DFT results

| compound | space group | theory | result |
|---|---|---|---|
| KCuS | Pnma | r2SCAN+rVV10 | one-dimensional rms displacement of K atoms at 298 K 0.191 Å; one-dimensional rms displacement of Cu atoms at 298 K 0.174 Å; one-dimensional rms displacement of S atoms at 298 K 0.179 Å |
| Bi3InMo2O12 | #15 | DFT-r2SCAN | one-dimensional rms displacement of Bi atoms at 298 K 0.087 Å; one-dimensional rms displacement of In atoms at 298 K 0.080 Å; one-dimensional rms displacement of Mo atoms at 298 K 0.088 Å; one-dimensional rms displacement of O atoms at 298 K 0.109 Å |
| Ba3HfZr2O9 | #164 | DFT-r2SCAN | one-dimensional rms displacement of Ba atoms at 298 K 0.084 Å; one-dimensional rms displacement of Hf atoms at 298 K 0.053 Å; one-dimensional rms displacement of Zr atoms at 298 K 0.055 Å; one-dimensional rms displacement of O atoms at 298 K 0.100 Å |
| K3Co2F7 | #5 | r2SCAN+U | one-dimensional rms displacement of K atoms at 298 K 0.122 Å; one-dimensional rms displacement of Co atoms at 298 K 0.079 Å; one-dimensional rms displacement of F atoms at 298 K 0.127 Å |
| CaPtSi3 | #107 | DFT-r2SCAN | one-dimensional rms displacement of Ca atoms at 298 K 0.094 Å; one-dimensional rms displacement of Pt atoms at 298 K 0.070 Å; one-dimensional rms displacement of Si atoms at 298 K 0.088 Å |
| SrZnCr2O8 | #148 | DFT-r2SCAN | one-dimensional rms displacement of Sr atoms at 298 K 0.129 Å; one-dimensional rms displacement of Zn atoms at 298 K 0.098 Å; one-dimensional rms displacement of Cr atoms at 298 K 0.084 Å; one-dimensional rms displacement of O atoms at 298 K 0.112 Å |
| MnNbO3 | #2 | r2SCAN+U | one-dimensional rms displacement of Mn atoms at 298 K 0.080 Å; one-dimensional rms displacement of Nb atoms at 298 K 0.062 Å; one-dimensional rms displacement of O atoms at 298 K 0.080 Å |
| Cu3NbSeS3 | #160 | DFT-r2SCAN | one-dimensional rms displacement of Cu atoms at 298 K 0.120 Å; one-dimensional rms displacement of Nb atoms at 298 K 0.078 Å; one-dimensional rms displacement of Se atoms at 298 K 0.099 Å; one-dimensional rms displacement of S atoms at 298 K 0.099 Å |
| Sr2TiIrO6 | C2/m | DFT-r2SCAN | one-dimensional rms displacement of Sr atoms at 298 K 0.085 Å; one-dimensional rms displacement of Ti atoms at 298 K 0.061 Å; one-dimensional rms displacement of Ir atoms at 298 K 0.049 Å; one-dimensional rms displacement of O atoms at 298 K 0.092 Å |
| double perovskite Ca2FeTaO6 | - | r2SCAN+U | one-dimensional rms displacement of Ca atoms at 298 K 0.082 Å; one-dimensional rms displacement of Fe atoms at 298 K 0.063 Å; one-dimensional rms displacement of Ta atoms at 298 K 0.054 Å; one-dimensional rms displacement of O atoms at 298 K 0.079 Å |
| CuAu-ordered copper indium disulfide | #115 | DFT-r2SCAN | one-dimensional rms displacement of Cu atoms at 298 K 0.133 Å; one-dimensional rms displacement of In atoms at 298 K 0.103 Å; one-dimensional rms displacement of S atoms at 298 K 0.100 Å |
| Ca2CdTeO6 | #14 | DFT-r2SCAN | one-dimensional rms displacement of Ca atoms at 298 K 0.087 Å; one-dimensional rms displacement of Cd atoms at 298 K 0.079 Å; one-dimensional rms displacement of Te atoms at 298 K 0.058 Å; one-dimensional rms displacement of O atoms at 298 K 0.092 Å |
| Ca2LuRuO6 | #14 | DFT-r2SCAN | one-dimensional rms displacement of Ca atoms at 298 K 0.085 Å; one-dimensional rms displacement of Lu atoms at 298 K 0.062 Å; one-dimensional rms displacement of Ru atoms at 298 K 0.053 Å; one-dimensional rms displacement of O atoms at 298 K 0.083 Å |
| Ba10(PO4)6S | #147 | DFT-r2SCAN | one-dimensional rms displacement of Ba atoms at 298 K 0.102 Å; one-dimensional rms displacement of P atoms at 298 K 0.086 Å; one-dimensional rms displacement of O atoms at 298 K 0.128 Å; one-dimensional rms displacement of S atoms at 298 K 0.107 Å |
| Be3P2 | P42/nmc | DFT-r2SCAN | one-dimensional rms displacement of Be atoms at 298 K 0.095 Å; one-dimensional rms displacement of P atoms at 298 K 0.077 Å |
| CaCuF4 | #140 | DFT-r2SCAN | one-dimensional rms displacement of Ca atoms at 298 K 0.083 Å; one-dimensional rms displacement of Cu atoms at 298 K 0.088 Å; one-dimensional rms displacement of F atoms at 298 K 0.108 Å |
| rhombohedral boron monosulfide | - | r2SCAN+rVV10 | one-dimensional rms displacement of B atoms at 298 K 0.076 Å; one-dimensional rms displacement of S atoms at 298 K 0.071 Å |
| AsSBr | #14 | r2SCAN+rVV10 | one-dimensional rms displacement of As atoms at 298 K 0.141 Å; one-dimensional rms displacement of S atoms at 298 K 0.145 Å; one-dimensional rms displacement of Br atoms at 298 K 0.158 Å |
| MnGa2O4 | I-4 | r2SCAN+U | one-dimensional rms displacement of Mn atoms at 298 K 0.101 Å; one-dimensional rms displacement of Ga atoms at 298 K 0.085 Å; one-dimensional rms displacement of O atoms at 298 K 0.096 Å |
| CuIn3P2S2 | P-4m2 | DFT-r2SCAN | one-dimensional rms displacement of Cu atoms at 298 K 0.138 Å; one-dimensional rms displacement of In atoms at 298 K 0.101 Å; one-dimensional rms displacement of P atoms at 298 K 0.095 Å; one-dimensional rms displacement of S atoms at 298 K 0.096 Å |
| CsCl-type YbCd | - | DFT-r2SCAN | one-dimensional rms displacement of Yb atoms at 298 K 0.106 Å; one-dimensional rms displacement of Cd atoms at 298 K 0.123 Å |
| InTeBr | #14 | r2SCAN+rVV10 | one-dimensional rms displacement of In atoms at 298 K 0.155 Å; one-dimensional rms displacement of Te atoms at 298 K 0.147 Å; one-dimensional rms displacement of Br atoms at 298 K 0.190 Å |
| Ru2TiGe | #225 | DFT-r2SCAN | one-dimensional rms displacement of Ru atoms at 298 K 0.052 Å; one-dimensional rms displacement of Ti atoms at 298 K 0.057 Å; one-dimensional rms displacement of Ge atoms at 298 K 0.060 Å |
| SrCeI4 | #15 | r2SCAN+U | one-dimensional rms displacement of Sr atoms at 298 K 0.142 Å; one-dimensional rms displacement of Ce atoms at 298 K 0.115 Å; one-dimensional rms displacement of I atoms at 298 K 0.137 Å |